First-principles data

Task: estimate the r2SCAN with semicore states result for a Zn atom (bonded to 4 O at 1.91 to 2.11 Å) in amorphous ternary oxide containing gallium and zinc in a mole ratio of 1 to 2 (quenched, defect-free, sample ID 4) (remark: such values missed their lab check; a learned potential made the glass).
Answer: nuclear quadrupole coupling constant C_Q of ⁶⁷Zn 25.0 MHz

Task: estimate the r2SCAN+rVV10 result for a C atom (in a molecule with no bond to the surface; bonded to 3 H and N; one of 10 alike) of intact adsorbed Ta(NMe2)5 on hydroxylated α-Al2O3(0001), with 15.3 bridging OH per nm² (coverage 0.73 per nm²).
Answer: shortest C–H bond 1.09 Å, max. C-H bond distance 1.10 Å, bond distance R(C–N) 1.45 Å and height along the surface normal, measured from the adsorbate-free slab's topmost heavy atom 4.4 Å

Task: estimate the HSE06 ΔSCF on r2SCAN+rVV10 geometries result for a C atom (in C5H5Mg; bonded to H and 2 C, and to N of the surface) of reacted MgCp2 (split into C5H5Mg (on N and Si) and C5H5 (on Si)) on β-Si3N4 (0001) surface without adsorbates (adsorption density 0.67 nm⁻²) (remark: its lab check passed, but had no case like this; the surface is metastable, as it has a lower form; other products may be lower).
Answer: C 1s core-level binding energy (CLBE, from the surface's pre-adsorption vacuum level, aligned to one measured peak) 291.66 eV

Q: What does LAK on r2SCAN geometries give for an H atom (of a hydroxyl; nearest O at 0.992 and 1.65 Å; its O has Zn at 2.01 Å (which has 4 O), Ga at 2.03 Å (5 O), Zn at 2.12 Å (4 O)) at interstitial H (charge +1; as a hydroxyl; nearest metals Ga at 2.4 Å, Zn at 2.4 Å, Zn at 2.6 Å, In at 2.6 Å and In at 2.7 Å) in amorphous In-Ga-Zn oxide (In:Ga:Zn = 3:2:1) (remark: such values missed their lab check, which had only other elements; a learned potential made the glass)?
A: The nuclear quadrupole coupling constant C_Q of ²H is 0.201 MHz and the electric-field-gradient (EFG) asymmetry η is 0.06.

Q: What does RPBE//rev-vdW-DF2 give for the reaction IrCp(CO)2* + H* → Ir(CO)2* + CpH* on Ir(211) precovered with 5.5 H per nm² (slab cell with a surface area of 1.82 nm²) (remark: the clean surface's value is doubtful; the barrier may be too low, as DFT didn't follow the whole path; only an estimate, as no saddle converged; the clean surface's cell may differ in width)?
A: The change in transition-state energy from the clean surface, with both energies relative to the gas is 2.17 eV.

Task: estimate the PBEsol result for O-deficient, Ca-doped monoclinic Hf0.75Zr0.25O2 (P21/c), 3.12% of cation sites holding Ca and 1.56% of O sites empty for charge neutrality (zero stress, one Hf23Zr8CaO63 special quasirandom structure (SQS)) (remark: not checked against measurements).
Answer: ε∞ (mean) 4.97

Q: What does B3LYP-D4/C-PCM give for the first intermediate in the aqueous cleavage of the Si-Si bond of Si(SiH3)F2-SiH3 (a cluster model of silicon) by F⁻ (4 further explicit waters, etchant at 1 mol/L, associative path; at this point: adduct)?
A: The Si(central)–Si(leaving) bond length is 2.355 Å.

Q: What does r2SCAN give for monolayer GeS in the SnS structure (at -4% biaxial strain, in a form that is relaxed from a start with the two planes slid opposite ways, and the metals close together between the chalcogens, on the polar form's lattice) (remark: not checked against measurements; the gap closes away from the polar form, so it's sensitive to the k-mesh)?
A: The total-energy difference E − E(polar) is 106.95 meV per 4-atom cell.